Within PBE0-D3(BJ), the gas-phase reaction Sn(OEt)2 → Sn(OEt) + OEt is found to have a Sn-O bond length to the leaving ligand in the reactant of 1.987 Å, a total Wiberg-Mayer bond order to the dissociating ligand of 0.81, a relaxed force constant of the dissociating bond of 282 N/m, an atoms-in-molecules (AIM) charge on the leaving ligand in the reactant of -0.66 e and an electronic bond dissociation energy without fragment relaxation of 352 kJ mol⁻¹.
the gas-phase reaction SnMe3(OCH2CF3) → SnMe3 + OCH2CF3 was studied in PBE0-D3(BJ), where its Sn-O bond length to the leaving ligand in the reactant equals 2.006 Å, its total Wiberg-Mayer bond order to the dissociating ligand equals 0.64, its relaxed force constant of the dissociating bond equals 263 N/m, its atoms-in-molecules (AIM) charge on the leaving ligand in the reactant equals -0.72 e and its electronic bond dissociation energy without fragment relaxation equals 375 kJ mol⁻¹.
the gas-phase reaction SnCl2(OH2) → SnCl2 + H2O was studied in PBE0-D3(BJ), where its Sn-O bond length to the leaving ligand in the reactant equals 2.382 Å, its total Wiberg-Mayer bond order to the dissociating ligand equals 0.30, its relaxed force constant of the dissociating bond equals 50 N/m, its atoms-in-molecules (AIM) charge on the leaving ligand in the reactant equals 0.04 e and its electronic bond dissociation energy without fragment relaxation equals 75 kJ mol⁻¹.
the gas-phase reaction SnCl3(OSiMe3) → SnCl3 + OSiMe3 was studied in PBE0-D3(BJ), where its Sn-O bond length to the leaving ligand in the reactant equals 1.911 Å, its total Wiberg-Mayer bond order to the dissociating ligand equals 0.77, its relaxed force constant of the dissociating bond equals 385 N/m, its atoms-in-molecules (AIM) charge on the leaving ligand in the reactant equals -0.59 e and its electronic bond dissociation energy without fragment relaxation equals 373 kJ mol⁻¹.
the gas-phase reaction SnH2(OH2) → SnH2 + H2O was studied in PBE0-D3(BJ), where its Sn-O bond length to the leaving ligand in the reactant equals 2.455 Å, its total Wiberg-Mayer bond order to the dissociating ligand equals 0.27, its relaxed force constant of the dissociating bond equals 44 N/m, its atoms-in-molecules (AIM) charge on the leaving ligand in the reactant equals 0.05 e and its electronic bond dissociation energy without fragment relaxation equals 60 kJ mol⁻¹.
Within PBE0-D3(BJ), the gas-phase reaction Sn(OEt)4 → Sn(OEt)3 + OEt is found to have a Sn-O bond length to the leaving ligand in the reactant of 1.949 Å, a total Wiberg-Mayer bond order to the dissociating ligand of 0.73, a relaxed force constant of the dissociating bond of 326 N/m, an atoms-in-molecules (AIM) charge on the leaving ligand in the reactant of -0.61 e and an electronic bond dissociation energy without fragment relaxation of 325 kJ mol⁻¹.